First-principles data

A Zn atom (with a share of the trapped electrons; neighbours O at 2.01, 2.02 and 2.04 Å; nearest metal In at 2.65 Å; 1.52 Å from the defect) at an O vacancy (charge 0; the missing O was bonded to 2 In, 1 Ga and 1 Zn; nearest metals Zn at 1.5 Å, In at 1.9 Å, Ga at 2.1 Å, In at 3.0 Å and Ga at 3.6 Å) in a-InGaZnO4 cooled at a rate of 3 × 10¹² K/s was studied in LAK ΔSCF on r2SCAN geometries (remark: not checked against measurements; a learned potential made the glass; includes a lasting rearrangement of the glass), where its Zn 2p chemical shift in binding energy, referenced to the average of all Zn sites in the defect-free film equals -0.07 eV.